Calculated properties

LaCoRhPt3 (space group Imma); PBEsol+DMFT (remark: not the ground state); largest lasting moment of a d shell in the paramagnet: 1.218 μB; largest instantaneous moment of a d shell: 1.776 μB; mass enhancement of the quasiparticles: 2.186
F3InMn(1 0 0) slab (space group Ama2, No. 40), slab thickness = 8.1 Å; GGA-PBEsol (remark: not the ground state); ionization potential: 5.01 eV
GeLa6S2Te3 (space group C2/m, No. 12), phosphorus replacing tellurium (site 2 of 2), 1 of 9 replaced; LDA; density of states within about 0.4 eV of the Fermi level: 0.419 states/eV per atom
Co12NiPd3 (space group P-6m2, No. 187); EAM (force field); shear modulus (Hill average): 56.91 GPa; Young's modulus (Hill average): 154.3 GPa; elastic constant C11: 254.3 GPa; elastic constant C12: 155.6 GPa; elastic constant C13: 120.9 GPa; elastic constant C33: 296.7 GPa